First-principles data

Within vdW-DF-C09, CdRhBr6 in R-3, No. 148 is found to have a density of electronic states g(E) within roughly 0.2 eV on either side of the Fermi level of 0.657 states/eV per atom.

Co4Pd4Ni in I4/mmm, No. 139 was studied in DFT-r2SCAN, where its density of electronic states g(E) within roughly 0.2 eV on either side of the Fermi level equals 0.739 states/eV per atom, its electron spin polarization in an energy window around E_F equals -66.07 % and its maximum spin magnetic moment on a single atom equals 2.044 μ_B.

AgPd2Zn in Fm-3m, No. 225 (starting from the Fm-3m structure) was studied in r²SCAN+SOC, where its density of electronic states g(E) within roughly 0.2 eV on either side of the Fermi level equals 0.194 states/eV per atom and its avg. Fermi velocity v_F equals 9.497 10⁵ m/s.

Within DFT-PBEsol, Cu3In2 in C2/m, No. 12 is found to have a density of electronic states g(E) within roughly 0.2 eV on either side of the Fermi level of 0.248 states/eV per atom and a relative energy vs. the P-3m1 polymorph of 43.14 meV atom⁻¹.

Pt2Rh3Al5 in P4/mmm, No. 123 was studied in DFT-PBEsol, where its density of electronic states g(E) within roughly 0.2 eV on either side of the Fermi level equals 0.412 states/eV per atom.

Within DFT-HSE06, SrRh2SiGe in I4mm is found to have a density of electronic states g(E) within roughly 0.2 eV on either side of the Fermi level of 0.220 states/eV per atom, a G_Hill of 70.66 GPa, a Hill-averaged Young's modulus of 169.0 GPa, a relative energy vs. the Cm polymorph of -2.45 meV atom⁻¹, a ν_H of 0.196 and a v_L (polycrystal) of 5.115 km s⁻¹.

C15 TiCr2 (8 GPa) was studied in r²SCAN+rVV10, where its density of electronic states g(E) within roughly 0.2 eV on either side of the Fermi level equals 0.487 states/eV per atom.

Pt2Au3 in R-3m was studied in rMS-RPBEl, where its density of electronic states g(E) within roughly 0.2 eV on either side of the Fermi level equals 0.450 states/eV per atom.

CuAl2-type iron distannide was studied in r²SCAN+SOC, where its density of electronic states g(E) within roughly 0.2 eV on either side of the Fermi level equals 0.447 states/eV per atom, its maximum spin magnetic moment on a single atom equals 2.160 μ_B and its largest orbital moment magnitude on any atom equals 0.071 μ_B. Experimentally, it has an ordered moment of 1.6 μB (tetragonal, for Fe, neutron diffraction).

Within DFT-r2SCAN, TiTaRh5Pt in Pmm2, No. 25 is found to have a density of electronic states g(E) within roughly 0.2 eV on either side of the Fermi level of 0.520 states/eV per atom, a G_Hill of 154.4 GPa, a Hill-averaged Young's modulus of 389.3 GPa, a ν_H of 0.261, a v_L (polycrystal) of 5.927 km s⁻¹ and a transverse sound velocity v_t of the polycrystalline aggregate of 3.372 km s⁻¹.

CaIrPd in Imma, No. 74 was studied in DFT-HSE06 (remark: doubtful: the k-mesh, or the interpolation on it, may be too coarse), where its density of electronic states g(E) within roughly 0.2 eV on either side of the Fermi level equals 0.362 states/eV per atom.

Within DFT-PBEsol, Fe4Ni5 in I4/m, No. 87 (10 GPa) is found to have a density of electronic states g(E) within roughly 0.2 eV on either side of the Fermi level of 1.009 states/eV per atom, an electron spin polarization in an energy window around E_F of -45.44 % and a maximum spin magnetic moment on a single atom of 2.492 μ_B.